Computed values

compound & space group & system & functional & remark & result \\
\hline
gas-phase electron-impact dissociative ionization e + VO(NH$_2$) → V(NH$_2$)⁺ + O + 2e & - & - & PBE0-D3(BJ)//ωB97X-D3(BJ) & not checked against measurements & thermochemical threshold energy at 0 K 12.60 eV \\
amorphous 2:2:1 indium-gallium-zinc oxide & - & hydroxyl's O at interstitial H (charge +1) & HSE06 ΔSCF on r²SCAN geometries & a learned potential made the glass; without the cell's charged background, about 0.2 eV higher per unit of positive charge; some sites include a lasting rearrangement of the glass & core-level O 1s binding-energy shift (relative to its element's mean in the defect-free film, mean over 32 sites) 1.42 eV; core-level O 1s binding-energy shift (relative to its element's mean in the defect-free film, lowest of 32 sites) 0.67 eV; core-level O 1s binding-energy shift (relative to its element's mean in the defect-free film, highest of 32 sites) 2.29 eV; core-level O 1s binding-energy shift (relative to its element's mean in the defect-free film, mean over the 3 sites where it's bonded to 2 Ga) 1.59 eV; core-level O 1s binding-energy shift (relative to its element's mean in the defect-free film, mean over the 3 sites where it's bonded to 1 Ga and 1 Zn) 1.39 eV; core-level O 1s binding-energy shift (relative to its element's mean in the defect-free film, mean over the 3 sites where it's bonded to 2 In and 1 Ga) 1.91 eV \\
amorphous In-Ga-Zn oxide (In:Ga:Zn = 4:1:1) & - & In atom (bonded to 5 O; to 6 O without the defect; 2.46 Å from the defect) at an O vacancy holding one H (charge -1; as H on metal; the missing O was bonded to 2 In, 1 Ga and 1 Zn; nearest metals Zn at 1.8 Å, In at 1.8 Å, Zn at 2.5 Å, In at 2.7 Å and In at 3.5 Å) & LAK on r²SCAN geometries & such values missed their lab check, which had only other elements; a learned potential made the glass; it may ionize in a larger cell; metals trap two of the electrons, and in HSE06 such forms are almost never as stable as charge +1 & quadrupole coupling C_Q of ¹¹⁵In 306 MHz \\
Al$_3$Zr & I4/mmm & migration of a lattice Zr atom into a neighboring V_Zr site, 4.09 Å hop along (0, 0, -0.24) in fractional coordinates, D0_23 phase & DFT (PBEsol) & not checked against measurements; may depend on the cell's size; the crystal distorts easily, so it may depend on the cell; another atom leaves its site on the way & energy barrier 6.07 eV \\
a-In-Ga-O (cation ratio In:Ga = 1:1) & - & O atom (bonded to 1 In and 2 Ga; 3.67 Å from the defect) at interstitial H (charge -1; as a hydroxyl; nearest metals Ga at 2.3 Å, In at 2.5 Å, In at 2.8 Å, In at 3.1 Å and In at 3.4 Å) & HSE06 on r²SCAN geometries & such values missed their lab check; a learned potential made the glass; metals trap two of the electrons, and in HSE06 such forms are almost never as stable as charge +1; includes a lasting rearrangement of the glass & quadrupole coupling C_Q of ¹⁷O 6.49 MHz \\
AlH2Cp adsorbed on Al-terminated RuAl(100) & - & - & detailed balance with unit sticking on optB88-vdW//rev-vdW-DF2 & the same calculation in rev-vdW-DF2 missed its lab check on binding energies & log10 of the desorption rate constant in s⁻¹ (200 °C) -7.6; log10 of the desorption rate constant in s⁻¹ (300 °C) -3.1; log10 of the desorption rate constant in s⁻¹ (400 °C) 0.0 \\
polar orthorhombic (Pca21) HfO2 with Al on 6.25% of the cation sites and Ta on 6.25% of the cation sites & - & stress-free, one quasi-random Hf28Al2Ta2O64 cell, single domain, axis 1 the long one and 3 along the polarization as counted from fluorite & hybrid DFT (HSE06) & not checked against measurements & piezoelectric constant d33 -2.2 pm/V; piezoelectric constant d31 -9.5 pm/V; piezoelectric constant d32 -1.0 pm/V; piezoelectric constant d15 -8.4 pm/V; piezoelectric constant d24 6.1 pm/V; piezoelectric constant d33,f of a clamped film (along c) -4.15 pm/V \\
clean Pt(111) & - & reaction Ru(chd)(CO)3 → C9H7O3Ru* + H* (by C-H scission; Ru(chd)(CO)3 = tricarbonyl(1,3-cyclohexadiene)ruthenium), supercell area of 1.07 nm² & r²SCAN+rVV10 & this method missed its lab check on barriers; its electronic state is in doubt; the adsorbed molecule has a nearly broken bond & activation barrier (from the adsorbed state) 0.62 eV \\
Co at the Σ7 (111) twist grain boundary in fcc Cu & - & substituting for Cu, 2.58 solute atoms per nm² & PBEsol + Landauer transport & the same calculation in r2SCAN missed its lab check on pure metals' clean boundaries; the solute hardly binds there; the solute's site lies off the boundary plane; the solute changed the boundary's structure; the functionals differ widely on the added resistance; what a magnetic solute adds depends strongly on the functional; may not be converged & specific resistance of one spin channel alone (spin up) 0.268 fΩ m²; specific resistance of one spin channel alone (spin down) 1.22 fΩ m² \\
reaction MoCpN(CO)* → MoN(CO)* + (Cp)* on Mo(110) & - & - & r²SCAN+rVV10//rev-vdW-DF2 & this method puts whole depositions too far uphill & reaction energy (each species adsorbed separately) 0.41 eV \\
the reaction cyclo[CH(O)CH2CH2CHCHCH]* → chd* + O* on Ru(10-15) & - & chd: 1,3-cyclohexadiene & r²SCAN+rVV10//rev-vdW-DF2 & the same calculation in rev-vdW-DF2 missed its lab check & activation barrier from the adsorbed reactant 0.39 eV \\
amorphous 2:3:1 indium-gallium-zinc oxide & - & Ga atom (bonded to 4 O; 2.35 Å from the defect) at interstitial H (charge +1; as a hydroxyl; nearest metals Ga at 2.4 Å, In at 2.6 Å, In at 2.9 Å, Zn at 3.0 Å and Ga at 3.1 Å) & DFT (r2SCAN) & such values missed their lab check; a learned potential made the glass; includes a lasting rearrangement of the glass & quadrupole coupling C_Q of ⁷¹Ga 16.9 MHz; field-gradient asymmetry η 0.40 \\
ruthenocene (RuCp2) on the adsorbate-free W(110) surface & - & intact molecule, surface coverage 0.88 nm^-2 & vdW-DF2 & partly dissociated, with a bond stretched by over 18% & shortest bond from adsorbate Ru to surface W 2.48 Å \\
gaseous SiCpF2 & - & name: (cyclopentadienyl)difluorosilicon & ωB97M-V without VV10//ωB97X-D3(BJ) & not checked against measurements & mean static electronic polarizability 12.3 Å³ \\
a free-standing (011) film of 8 cation layers cut from monoclinic (P21/c) HfO2 & - & with 1 × (O replaced by 2 Cl) on each face per 37 Å² cell & r²SCAN+rVV10 & not checked against measurements & mean bond length in cation layer 1 (counted from the surface, mean of both faces) 2.166 Å; mean bond length in cation layer 2 (counted from the surface, mean of both faces) 2.117 Å; mean bond length in cation layer 3 (counted from the surface, mean of both faces) 2.123 Å; mean bond length in cation layer 4 (counted from the surface, mean of both faces) 2.123 Å \\
a-InGaZnO$_4$ (low density, 5.24 g/cc) & - & Zn atom (bonded to 4 O; 2.91 Å from the defect) at interstitial H (charge -1; as H on metal; nearest metals Zn at 1.7 Å, Zn at 1.8 Å, Zn at 2.9 Å, In at 3.0 Å and Ga at 3.6 Å) & DFT (r2SCAN) & such values missed their lab check; a learned potential made the glass; usually not the lowest form at this charge; includes a lasting rearrangement of the glass & quadrupole coupling C_Q of ⁶⁷Zn 23.5 MHz; field-gradient asymmetry η 0.49 \\
t-phase Hf$_{0.5}$Zr$_{0.5}$O$_2$ (P42/nmc) with 12.5% La (cation-site basis) and 3.12% compensating O vacancies (O-site basis) & - & +2% biaxial strain relative to the polar phase's (111) plane, lowest-energy orientation for this phase, one Hf$_{14}$Zr$_{14}$La$_4$O$_{62}$ SQS cell & DFT (PBEsol) & the same calculation in r2SCAN+rVV10 missed its lab check; the tetragonal cell is distorted, and is tetragonal only on average & mean static permittivity (at fixed strain) 36.3; static permittivity normal to the film (at fixed strain, with its fourfold axis at about 55° to the film's normal) 29.5; lowest principal static permittivity (at fixed strain) 28.3; middle principal static permittivity (at fixed strain) 35.3; highest principal static permittivity (at fixed strain) 45.4 \\
vapor-phase ligand metathesis of IrF$_6$ with Al(C$_2$H$_5$)$_3$ giving Ir(C$_2$H$_5$)F$_5$ and Al(C$_2$H$_5$)$_2$F & - & - & PBE0-D3(BJ)//ωB97X-D3(BJ) & not checked against measurements; strong spin-orbit coupling is left out & transition-state enthalpy at 298 K (relative to the separated reactants, quartet path, step 1 of 2) -230.1 kJ/mol \\
HfZrO$_4$ & P-1 & Gd substituting for Zr, atomically ordered alloy & r²SCAN with HSE06 band edges + a polaron self-interaction correction & a charge may not be stable; the host's gap may be too narrow; the carriers probably lie mostly on the host's atoms; this method missed its lab check; 4f levels left out & transition level above valence band (+1/0) 0.66 eV; transition level below conduction band (+1/0) 4.72 eV; transition level above valence band (0/-1) 0.77 eV; transition level below conduction band (0/-1) 4.61 eV \\
sapphire (Al$_2$O$_3$) & - & F substituting for O, charge +1, C2 symmetry, atom: the defect's F, with 4 Al as neighbours & PBEsol at r²SCAN's lattice & - & single-atom (Einstein) wavenumber (stiffest axis, with all other atoms held) 404 cm-1 \\
AlH$_3$(C$_2$H$_4$)(g) dissociating to AlH$_3$(g) and C$_2$H$_4$(g) & - & - & B2GP-PLYP-D3(BJ)//ωB97X-D3(BJ) & not checked against measurements & bond dissociation energy at 0 K 0.40 eV \\
diamond-structure Ge (Fd-3m) in which Al replaces 1.85% of the atoms (N_Al = 8.1×10²⁰ cm⁻³) & - & neutral dopants arranged periodically, fixed undoped r2SCAN cell, without spin-orbit interaction, E$_c$ evaluated at L & LAK on r²SCAN geometries & not checked against measurements & Fermi level below the valence band edge (undoped host with as many holes in jellium) 0.357 eV \\
gaseous AlH2⁺ & - & singlet, cation of: aluminium dihydride & ωB97X-D3(BJ) & - & Al-H distance (center to ligand) 1.548 Å; H-Al-H angle 180 degrees \\
amorphous SiO2 with 4.1 F per nm² & - & etch step (*O)2SiF2 + Cl(g) → (*O)SiClF2 + *O• (Cl• breaking the Si-O back bond, from the Si side; once the site has reacted with 1 HF), at a site where one Si atom starts bonded to F at 1.56, F at 1.57, O at 1.60, O at 1.60 Å, 1.45 nm² cell & ωB97M-V//r²SCAN+rVV10 & r2SCAN+rVV10 missed its lab check on barriers; one patch of a glass that a learned potential made; one site of one small amorphous model; semilocal DFT tends to lower or remove radicals' barriers; the surface is metastable, as it has a lower form & activation barrier (from the adsorbed state) 1.40 eV; reverse barrier 0.09 eV; overall barrier (largest rise from any state to a later one) 1.40 eV \\